Simulation summary

- RuCl2(CO)3(ads) → RuCl(CO)3(ads) + Cl(ads) on RuAl(100) (Al termination, Al precoverage 14.9 nm⁻²), surface cell area 1.07 nm²: rev-vdW-DF2 (remark: the layer is metastable; a lower path, on which other bonds change too, may exist) breaking Ru-Cl bond distance at the TS 4.23 Å, magnitude of the TS imaginary frequency with the slab atoms held fixed 71 1/cm, q_ads(TS), net Bader charge -7.64 e, ΔE_ZPE‡ for the forward reaction -0.02 eV